Computed values

| crystal | space group | system | theory | isotropic ¹⁴N hyperfine coupling a [MHz] | axial ¹⁴N hyperfine coupling b (A∥ = a + 2b) [MHz] | quadrupole coupling eQVzz/h of ¹⁴N [MHz] | net spin on the atom (in its Voronoi cell) [electrons] |
|---|---|---|---|---|---|---|---|
| beta-Si3N4 | P63/m | B on Si's site next to P on Si's site, charge +1, spin 1/2, about C1 symmetry, nucleus: N with 3 Si at 1.74 Å, 2.83 Å from the atom with the most spin | PBEsol on HSE06 geometries | 3.73 | 4.90 | -1.37 | 0.093 |